Computed values

InSnTe [R-3m, no. 166], (0001) facet | r2SCAN+rVV10 | surface formation energy 0.12 J/m2
ScHf2Sn [P4/mmm], (113) surface | DFT-r2SCAN | surface formation energy 1.59 J/m2
Nb6Co16Ge7 [Fm-3m], (100) surface | DFT-r2SCAN | surface formation energy 2.40 J/m2
C16 Zr2Ni [I4/mcm, no. 140], (101) facet, nonmagnetic calculation | DFT-r2SCAN | surface formation energy 1.86 J/m2
Sr3Mg7Ga4 [C2/m, no. 12], (100) facet | DFT-r2SCAN | surface formation energy 0.80 J/m2
Zr3S4 [Cmmm, no. 65], (111) facet | DFT-r2SCAN | surface formation energy 0.78 J/m2
Ta2MnB2 [P4/mbm, no. 127], (201) facet | r2SCAN+rVV10 | surface formation energy 3.47 J/m2
Mg2Al3B10 [P6/mmm], (0001) surface | DFT-r2SCAN | surface formation energy 1.87 J/m2